In5AsP4 in P4/mmm was studied in r2SCAN+rVV10, where its magnetic moment per atom equals 0.00 Bohr magnetons per atom.